| Crystal | Space group | System | Theory | Result |
|---|---|---|---|---|
| NiZrSi₂ | Cmcm | - | r²SCAN | heat of formation -0.77 eV/atom |
| Rh₃Fe₄ | C2/m | (112̄)-oriented surface | r²SCAN | WF 4.65 eV |
| InAl7N8 | Cm | - | r²SCAN | K0 199 GPa |
| Sc₅O₇ | C2/m | - | r²SCAN | K0 193 GPa |